orthorhombic tantalum germanide Ta₂Ge (space group Pnma, no. 62) by the Boltzmann equation for a metal (on r2SCAN's electron-phonon coupling, with PBEsol's spin-orbit correction) → electron MFP at 300 K (r²SCAN, incl. SOC correction if any) 6.6 nm, phonon-limited electrical resistivity at 300 K 50.49 μΩ-cm, ρ(300 K) for 8 nm × 8 nm wire (r2SCAN, SOC-corrected where applicable) 67.2 μΩ-cm, electron transport relaxation time τtr at 300 K (Drude model, r2SCAN, incl. any SOC correction) 15.1 fs, resistivity anisotropy ρ_max/ρ_min (r2SCAN, with any spin-orbit correction) 1.87, electrical resistivity due to phonon scattering at 300 K in the direction of highest conductivity (r²SCAN plus any spin-orbit coupling correction) 41.28 μΩ-cm [expt.: Ta2Ge (phase not stated): resistivity = 330 μΩ cm (298 K)]
L10 CdPd by phonons alone in r2SCAN, at 300 K → electron MFP at 300 K (r²SCAN, incl. SOC correction if any) 38.0 nm, phonon contribution to the electrical resistivity at 300 K at the r2SCAN level, with any spin-orbit coupling (SOC) correction included 3.27 μΩ-cm
orthorhombic intermetallic Y₄Ni₃Rh (space group Pmm2, no. 25) by phonons alone in r2SCAN, at 300 K → electron MFP at 300 K (r²SCAN, incl. SOC correction if any) 4.8 nm, phonon contribution to the electrical resistivity at 300 K at the r2SCAN level, with any spin-orbit coupling (SOC) correction included 33.98 μΩ-cm
orthorhombic Y₃AsSe₂ (space group Immm, no. 71) by phonons alone in r2SCAN, at 300 K → electron MFP at 300 K (r²SCAN, incl. SOC correction if any) 7.3 nm, phonon-limited electrical resistivity at 300 K 21.63 μΩ-cm
orthorhombic scandium titanium nitride ScTi₂N₃ (space group Immm, no. 71) by phonons alone in r2SCAN, at 300 K → electron MFP at 300 K (r²SCAN, incl. SOC correction if any) 4.9 nm, phonon-limited electrical resistivity at 300 K 19.13 μΩ-cm
hexagonal scandium tin nitride Sc₃SnN₂ (space group P6₃/mmc, no. 194) by the Boltzmann equation for a metal (on r2SCAN's electron-phonon coupling, with PBEsol's spin-orbit correction) → electron MFP at 300 K (r²SCAN, incl. SOC correction if any) 15.6 nm, phonon-limited electrical resistivity at 300 K 15.01 μΩ-cm, ρ(300 K) for 8 nm × 8 nm wire (r2SCAN, SOC-corrected where applicable) 24.3 μΩ-cm, electron transport relaxation time τtr at 300 K (Drude model, r2SCAN, incl. any SOC correction) 24.8 fs, resistivity anisotropy ρ_max/ρ_min (r2SCAN, with any spin-orbit correction) 6.83, electrical resistivity due to phonon scattering at 300 K in the direction of highest conductivity (r²SCAN plus any spin-orbit coupling correction) 10.74 μΩ-cm
YNiGa4 (space group Cmcm) by phonons alone in r2SCAN, at 300 K → electron MFP at 300 K (r²SCAN, incl. SOC correction if any) 7.8 nm, phonon-limited electrical resistivity at 300 K 21.82 μΩ-cm
hexagonal hafnium nickel antimonide Hf₆NiSb₂ (space group P6̄2m, no. 189) by the Boltzmann equation for a metal (on r2SCAN's electron-phonon coupling, with PBEsol's spin-orbit correction) → electron MFP at 300 K (r²SCAN, incl. SOC correction if any) 4.2 nm, phonon-limited electrical resistivity at 300 K 46.20 μΩ-cm, ρ(300 K) for 8 nm × 8 nm wire (r2SCAN, SOC-corrected where applicable) 20.3 μΩ-cm, electron transport relaxation time τtr at 300 K (Drude model, r2SCAN, incl. any SOC correction) 9.9 fs, resistivity anisotropy ρ_max/ρ_min (r2SCAN, with any spin-orbit correction) 13.29, electrical resistivity due to phonon scattering at 300 K in the direction of highest conductivity (r²SCAN plus any spin-orbit coupling correction) 17.72 μΩ-cm
hexagonal intermetallic PaNi₃ (space group P6₃/mmc, no. 194) by the Boltzmann equation for a metal (on r2SCAN's electron-phonon coupling, with PBEsol's spin-orbit correction) → electron MFP at 300 K (r²SCAN, incl. SOC correction if any) 8.9 nm, phonon-limited electrical resistivity at 300 K 22.05 μΩ-cm, ρ(300 K) for 8 nm × 8 nm wire (r2SCAN, SOC-corrected where applicable) 31.0 μΩ-cm, electron transport relaxation time τtr at 300 K (Drude model, r2SCAN, incl. any SOC correction) 19.1 fs, resistivity anisotropy ρ_max/ρ_min (r2SCAN, with any spin-orbit correction) 3.03, electrical resistivity due to phonon scattering at 300 K in the direction of highest conductivity (r²SCAN plus any spin-orbit coupling correction) 17.12 μΩ-cm
Sc3IrO (space group Cmcm) by the Boltzmann equation for a metal (on r2SCAN's electron-phonon coupling, with PBEsol's spin-orbit correction) → electron MFP at 300 K (r²SCAN, incl. SOC correction if any) 3.0 nm, phonon contribution to the electrical resistivity at 300 K at the r2SCAN level, with any spin-orbit coupling (SOC) correction included 102.63 μΩ-cm, ρ(300 K) for 8 nm × 8 nm wire (r2SCAN, SOC-corrected where applicable) 92.9 μΩ-cm, electron mean free time in the Drude model at 300 K 11.5 fs, resistivity anisotropy ρ_max/ρ_min (r2SCAN, with any spin-orbit correction) 2.16, electrical resistivity due to phonon scattering at 300 K in the direction of highest conductivity (r²SCAN plus any spin-orbit coupling correction) 73.84 μΩ-cm
orthorhombic titanium molybdenum nitride TiMoN₂ (space group Pmmn, no. 59) by phonons alone in r2SCAN, at 300 K → electron MFP at 300 K (r²SCAN, incl. SOC correction if any) 14.9 nm, phonon-limited electrical resistivity at 300 K 26.76 μΩ-cm
tetragonal zirconium niobium germanide Zr₂NbGe₂ (space group P4/mbm, no. 127) by phonons alone in r2SCAN, at 300 K → electron MFP at 300 K (r²SCAN, incl. SOC correction if any) 11.5 nm, phonon-limited electrical resistivity at 300 K 18.30 μΩ-cm
TaMo7 (space group Immm) by the Boltzmann equation for a metal (on r2SCAN's electron-phonon coupling, with PBEsol's spin-orbit correction) → electron MFP at 300 K (r²SCAN, incl. SOC correction if any) 15.1 nm, phonon-limited electrical resistivity at 300 K 6.47 μΩ-cm, ρ(300 K) for 8 nm × 8 nm wire (r2SCAN, SOC-corrected where applicable) 15.2 μΩ-cm, electron transport relaxation time τtr at 300 K (Drude model, r2SCAN, incl. any SOC correction) 15.5 fs, resistivity anisotropy ρ_max/ρ_min (r2SCAN, with any spin-orbit correction) 1.28, electrical resistivity due to phonon scattering at 300 K in the direction of highest conductivity (r²SCAN plus any spin-orbit coupling correction) 5.90 μΩ-cm
rhombohedral zirconium niobium carbide ZrNbC₂ (space group R3̄m, no. 166) by phonons alone in r2SCAN, at 300 K → electron MFP at 300 K (r²SCAN, incl. SOC correction if any) 5.1 nm, phonon contribution to the electrical resistivity at 300 K at the r2SCAN level, with any spin-orbit coupling (SOC) correction included 22.47 μΩ-cm
rhombohedral Hf₂CN (space group R3̄m, no. 166) by the Boltzmann equation for a metal (on r2SCAN's electron-phonon coupling, with PBEsol's spin-orbit correction) → electron MFP at 300 K (r²SCAN, incl. SOC correction if any) 9.7 nm, phonon-limited electrical resistivity at 300 K 11.19 μΩ-cm, ρ(300 K) for 8 nm × 8 nm wire (r2SCAN, SOC-corrected where applicable) 24.8 μΩ-cm, electron transport relaxation time τtr at 300 K (Drude model, r2SCAN, incl. any SOC correction) 9.1 fs, resistivity anisotropy ρ_max/ρ_min (r2SCAN, with any spin-orbit correction) 1.10, electrical resistivity due to phonon scattering at 300 K in the direction of highest conductivity (r²SCAN plus any spin-orbit coupling correction) 10.85 μΩ-cm
GaTi₃C₂ MAX phase by phonons alone in r2SCAN, at 300 K → electron MFP at 300 K (r²SCAN, incl. SOC correction if any) 10.3 nm, phonon contribution to the electrical resistivity at 300 K at the r2SCAN level, with any spin-orbit coupling (SOC) correction included 19.10 μΩ-cm
tetragonal intermetallic Zr₄Os (space group I4/m, no. 87) by the Boltzmann equation for a metal (on r2SCAN's electron-phonon coupling, with PBEsol's spin-orbit correction) → electron MFP at 300 K (r²SCAN, incl. SOC correction if any) 2.2 nm, phonon contribution to the electrical resistivity at 300 K at the r2SCAN level, with any spin-orbit coupling (SOC) correction included 57.68 μΩ-cm, ρ(300 K) for 8 nm × 8 nm wire (r2SCAN, SOC-corrected where applicable) 48.2 μΩ-cm, electron transport relaxation time τtr at 300 K (Drude model, r2SCAN, incl. any SOC correction) 5.2 fs, ratio of the largest to the smallest principal resistivity 1.81, smallest principal value of the phonon-limited resistivity tensor at 300 K 40.53 μΩ-cm
tetragonal intermetallic Nb₂Cu (space group P4/nmm, no. 129) by phonons alone in r2SCAN, at 300 K → electron MFP at 300 K (r²SCAN, incl. SOC correction if any) 5.1 nm, phonon contribution to the electrical resistivity at 300 K at the r2SCAN level, with any spin-orbit coupling (SOC) correction included 25.60 μΩ-cm
rhombohedral hafnium oxide Hf₆O (space group R3̄, no. 148) by the Boltzmann equation for a metal (on r2SCAN's electron-phonon coupling, with PBEsol's spin-orbit correction) → electron MFP at 300 K (r²SCAN, incl. SOC correction if any) 7.6 nm, phonon contribution to the electrical resistivity at 300 K at the r2SCAN level, with any spin-orbit coupling (SOC) correction included 61.81 μΩ-cm, ρ(300 K) for 8 nm × 8 nm wire (r2SCAN, SOC-corrected where applicable) 77.2 μΩ-cm, electron mean free time in the Drude model at 300 K 19.3 fs, resistivity anisotropy ρ_max/ρ_min (r2SCAN, with any spin-orbit correction) 1.61, electrical resistivity due to phonon scattering at 300 K in the direction of highest conductivity (r²SCAN plus any spin-orbit coupling correction) 46.27 μΩ-cm
D019 MoRh3 (space group P63/mmc) by phonons alone in r2SCAN, at 300 K → electron MFP at 300 K (r²SCAN, incl. SOC correction if any) 6.2 nm, phonon-limited electrical resistivity at 300 K 19.68 μΩ-cm
monoclinic molybdenum arsenide Mo₂As₃ (space group C2/m, no. 12) by phonons alone in r2SCAN, at 300 K → electron MFP at 300 K (r²SCAN, incl. SOC correction if any) 3.3 nm, phonon contribution to the electrical resistivity at 300 K at the r2SCAN level, with any spin-orbit coupling (SOC) correction included 120.09 μΩ-cm
hexagonal thorium nickel silicide Th₂NiSi₃ (space group P6̄m2, no. 187) by the Boltzmann equation for a metal (on r2SCAN's electron-phonon coupling, with PBEsol's spin-orbit correction) → electron MFP at 300 K (r²SCAN, incl. SOC correction if any) 14.7 nm, phonon contribution to the electrical resistivity at 300 K at the r2SCAN level, with any spin-orbit coupling (SOC) correction included 22.54 μΩ-cm, ρ(300 K) for 8 nm × 8 nm wire (r2SCAN, SOC-corrected where applicable) 44.1 μΩ-cm, electron transport relaxation time τtr at 300 K (Drude model, r2SCAN, incl. any SOC correction) 24.4 fs, resistivity anisotropy ρ_max/ρ_min (r2SCAN, with any spin-orbit correction) 2.83, electrical resistivity due to phonon scattering at 300 K in the direction of highest conductivity (r²SCAN plus any spin-orbit coupling correction) 17.68 μΩ-cm
cubic PdP₃ (palladium triphosphide) (space group Im3̄, no. 204) by phonons alone in r2SCAN, at 300 K → electron MFP at 300 K (r²SCAN, incl. SOC correction if any) 3.3 nm, phonon-limited electrical resistivity at 300 K 92.11 μΩ-cm
Ti3B4 (space group Immm) by phonons alone in r2SCAN, at 300 K → electron MFP at 300 K (r²SCAN, incl. SOC correction if any) 11.9 nm, phonon contribution to the electrical resistivity at 300 K at the r2SCAN level, with any spin-orbit coupling (SOC) correction included 13.03 μΩ-cm
WC-type vanadium mononitride by phonons alone in r2SCAN, at 300 K → electron MFP at 300 K (r²SCAN, incl. SOC correction if any) 38.4 nm, phonon-limited electrical resistivity at 300 K 20.02 μΩ-cm [expt.: VN (cubic (A1), Fm-3m): resistivity = 86 μΩ cm]
tetragonal intermetallic SrCaCd (space group P4/nmm, no. 129) by phonons alone in r2SCAN, at 300 K → electron MFP at 300 K (r²SCAN, incl. SOC correction if any) 9.3 nm, phonon contribution to the electrical resistivity at 300 K at the r2SCAN level, with any spin-orbit coupling (SOC) correction included 21.07 μΩ-cm
tetragonal calcium platinum mercury phosphide Ca₂Pt₇HgP₃ (space group I4̄m2, no. 119) by the Boltzmann equation for a metal (on r2SCAN's electron-phonon coupling, with PBEsol's spin-orbit correction) → electron MFP at 300 K (r²SCAN, incl. SOC correction if any) 4.1 nm, phonon-limited electrical resistivity at 300 K 90.09 μΩ-cm, ρ(300 K) for 8 nm × 8 nm wire (r2SCAN, SOC-corrected where applicable) 95.2 μΩ-cm, electron transport relaxation time τtr at 300 K (Drude model, r2SCAN, incl. any SOC correction) 10.1 fs, resistivity anisotropy ρ_max/ρ_min (r2SCAN, with any spin-orbit correction) 4.94, electrical resistivity due to phonon scattering at 300 K in the direction of highest conductivity (r²SCAN plus any spin-orbit coupling correction) 66.14 μΩ-cm
In3SbTe2 (space group Immm) by the Boltzmann equation for a metal (on r2SCAN's electron-phonon coupling, with PBEsol's spin-orbit correction) → electron MFP at 300 K (r²SCAN, incl. SOC correction if any) 10.0 nm, phonon-limited electrical resistivity at 300 K 18.29 μΩ-cm, ρ(300 K) for 8 nm × 8 nm wire (r2SCAN, SOC-corrected where applicable) 27.3 μΩ-cm, electron transport relaxation time τtr at 300 K (Drude model, r2SCAN, incl. any SOC correction) 8.4 fs, resistivity anisotropy ρ_max/ρ_min (r2SCAN, with any spin-orbit correction) 1.30, electrical resistivity due to phonon scattering at 300 K in the direction of highest conductivity (r²SCAN plus any spin-orbit coupling correction) 16.14 μΩ-cm
monoclinic hafnium zirconium nitride Hf₂Zr₂N₃ (space group C2/m, no. 12) by the Boltzmann equation for a metal (on r2SCAN's electron-phonon coupling, with PBEsol's spin-orbit correction) → electron MFP at 300 K (r²SCAN, incl. SOC correction if any) 5.0 nm, phonon-limited electrical resistivity at 300 K 33.37 μΩ-cm, ρ(300 K) for 8 nm × 8 nm wire (r2SCAN, SOC-corrected where applicable) 38.2 μΩ-cm, electron transport relaxation time τtr at 300 K (Drude model, r2SCAN, incl. any SOC correction) 8.9 fs, resistivity anisotropy ρ_max/ρ_min (r2SCAN, with any spin-orbit correction) 1.62, electrical resistivity due to phonon scattering at 300 K in the direction of highest conductivity (r²SCAN plus any spin-orbit coupling correction) 25.68 μΩ-cm
orthorhombic intermetallic Ta₆W₅Ir (space group Immm, no. 71) by the Boltzmann equation for a metal (on r2SCAN's electron-phonon coupling, with PBEsol's spin-orbit correction) → electron MFP at 300 K (r²SCAN, incl. SOC correction if any) 14.0 nm, phonon contribution to the electrical resistivity at 300 K at the r2SCAN level, with any spin-orbit coupling (SOC) correction included 9.72 μΩ-cm, ρ(300 K) for 8 nm × 8 nm wire (r2SCAN, SOC-corrected where applicable) 21.0 μΩ-cm, electron transport relaxation time τtr at 300 K (Drude model, r2SCAN, incl. any SOC correction) 18.6 fs, ratio of the largest to the smallest principal resistivity 1.37, smallest principal value of the phonon-limited resistivity tensor at 300 K 8.40 μΩ-cm
rhombohedral titanium molybdenum carbide Ti₄MoC₅ (space group R3̄m, no. 166) by phonons alone in r2SCAN, at 300 K → electron MFP at 300 K (r²SCAN, incl. SOC correction if any) 6.8 nm, phonon contribution to the electrical resistivity at 300 K at the r2SCAN level, with any spin-orbit coupling (SOC) correction included 37.63 μΩ-cm
Ti4Al2CO (space group P-3m1) by phonons alone in r2SCAN, at 300 K → electron MFP at 300 K (r²SCAN, incl. SOC correction if any) 7.9 nm, phonon contribution to the electrical resistivity at 300 K at the r2SCAN level, with any spin-orbit coupling (SOC) correction included 37.02 μΩ-cm